Calculated properties

[r2SCAN meta-GGA] cubic MgRhPdCu [F-43m]: Im ε_inter at ħω = 0.5 eV = 38, Im ε_inter at ħω = 0.75 eV = 40, Im ε_inter at ħω = 1 eV = 33, Im ε_inter at ħω = 1.25 eV = 24, Im ε_inter at ħω = 1.5 eV = 23, Im ε_inter at ħω = 2 eV = 21
[r2SCAN meta-GGA] monoclinic Ba6O3NF2 [C2/m]: Im ε_inter at ħω = 3 eV = 1.1, Im ε_inter at ħω = 5 eV = 1.8
[r2SCAN meta-GGA] orthorhombic LiIr5Be6 [Immm]: Im ε_inter at ħω = 0.5 eV = 69, Im ε_inter at ħω = 0.75 eV = 39, Im ε_inter at ħω = 1 eV = 30, Im ε_inter at ħω = 1.25 eV = 21, Im ε_inter at ħω = 1.5 eV = 17, Im ε_inter at ħω = 2 eV = 15
[r2SCAN meta-GGA] hexagonal Zr5In3S [P63/mcm]: Im ε_inter at ħω = 3 eV = 11, Im ε_inter at ħω = 5 eV = 10
[r2SCAN meta-GGA] hexagonal Ni5CuGe3 [P63/mcm]: Im ε_inter at ħω = 0.5 eV = 72, Im ε_inter at ħω = 0.75 eV = 30, Im ε_inter at ħω = 1 eV = 20, Im ε_inter at ħω = 1.25 eV = 20, Im ε_inter at ħω = 1.5 eV = 17, Im ε_inter at ħω = 2 eV = 13
[r2SCAN meta-GGA] La3RhIn2Al3 [P-62m]: Im ε_inter at ħω = 0.5 eV = 51, Im ε_inter at ħω = 0.75 eV = 34, Im ε_inter at ħω = 1 eV = 27, Im ε_inter at ħω = 1.25 eV = 33, Im ε_inter at ħω = 1.5 eV = 23, Im ε_inter at ħω = 2 eV = 20
[r2SCAN meta-GGA] monoclinic MgAg4Ga3 [C2/m]: Im ε_inter at ħω = 3 eV = 7.6, Im ε_inter at ħω = 5 eV = 3.6
[r2SCAN meta-GGA] tetragonal Ni5InSb [P4/mmm]: Im ε_inter at ħω = 3 eV = 8.3, Im ε_inter at ħω = 5 eV = 7.0